DFT results

| formula | symmetry | case | functional | remark | result |
|---|---|---|---|---|---|
| the gas-phase reaction TeEt2 → TeEt + Et | - | - | a collision-limit estimate on r2SCAN-D4//PBE0-D3(BJ) | not checked against measurements | log10 of an upper bound on the high-pressure rate constant in s⁻¹ (200 °C) -1.4; log10 of an upper bound on the high-pressure rate constant in s⁻¹ (300 °C) 2.3; log10 of an upper bound on the high-pressure rate constant in s⁻¹ (400 °C) 4.9 |
| V_O in a-In-Ga-Zn-O (In:Ga:Zn = 1:1:4) | - | sample #4, 156 atoms | HSE06 (relaxed in HSE06) + transition-state theory with r2SCAN prefactors | a learned potential made the glass; not checked against measurements; the highest saddle's energy is only estimated | activation energy of the defect's diffusivity (charge +2, 100 to 400 °C) 1.51 eV; log10 of the diffusivity's Arrhenius prefactor in cm²/s (charge +2, 100 to 400 °C) -0.7 |
| HfSiO4 (hafnium silicate) | I41/amd | hafnium-site titanium, most stable configuration of each charge state | DD-r2SCAN | not checked against measurements | transition level above valence band (-1/-2) 7.10 eV; pressure coefficient of the transition level's height above the valence band (-1/-2) 46 meV/GPa; pressure coefficient of the transition level's depth below the conduction band (-1/-2) -21 meV/GPa |
| gaseous In(allyl)2 | - | name: bis(allyl)indium | ωB97M-V without VV10//ωB97X-D3(BJ) | not checked against measurements | mean static electronic polarizability 20.6 Å³ |
| TiSi2 (titanium disilicide) | Cmcm | antisite silicon on the titanium sublattice | r2SCAN + dilute-defect thermodynamics | not checked against measurements | effective (Arrhenius) formation energy at 300 °C (stoichiometric crystal) 2.71 eV; effective (Arrhenius) formation energy at 300 °C (0.2 at.% excess Si) 1.36 eV; effective (Arrhenius) formation energy at 300 °C (0.2 at.% excess Ti) 5.22 eV |
| Cl on O's site in amorphous In-Ga oxide (In:Ga = 3:1) | - | at an O site originally bonded to In at 2.06 Å, In at 2.07 Å, In at 2.10 Å, Fermi level at the conduction band minimum, against ½Cl2 and ½O2 | HSE | a learned potential made the glass; not checked against measurements; one site in one model | formation energy (charge +1) 1.36 eV |
| dissociation of gaseous RuCl(OH)⁺ into Ru(OH) and Cl⁺ | - | - | ωB97M-V//ωB97X-D3(BJ) | not checked against measurements | dissociation energy at 0 K 7.92 eV |
| the aqueous equilibrium [Pt(OH)(H2O)3]⁺ ⇌ [Pt(OH)2(H2O)2] + H⁺ | - | - | ωB97M-V/SMD//B3LYP-D4 with no outer waters and a literature proton hydration energy | this method missed its lab check; the method's mean absolute error on like measurements is 4.1 log units | pKa at 25 °C 1.3; standard Gibbs energy of reaction at 25 °C 7.7 kJ/mol |